Within r²SCAN, an O atom (bonded to 1 In and 3 Zn; 3.35 Å from the defect) at an O vacancy holding two H (charge +2; as one H on metal and a hydroxyl; the missing O was bonded to 3 In and 1 Ga; nearest metals Ga at 1.8 Å, In at 2.3 Å, In at 2.5 Å, In at 2.5 Å and Ga at 3.6 Å) in amorphous InGaZnO_x (In/Ga/Zn molar ratio 2/1/2) (remark: such values missed their lab check; a learned potential made the glass) is found to have a quadrupole coupling C_Q of ¹⁷O of -4.26 MHz and a field-gradient asymmetry η of 0.52.
gaseous Mo(CO)(CNMe) (name: carbonyl(methyl isocyanide)molybdenum) was studied in PBE0-D3(BJ)//ωB97X-D3(BJ) (remark: not checked against measurements; a ground state's spin is unsure), where its adiabatic ionization energy equals 5.82 eV, its vertical electron affinity equals 0.71 eV and its adiabatic electron affinity equals 1.07 eV.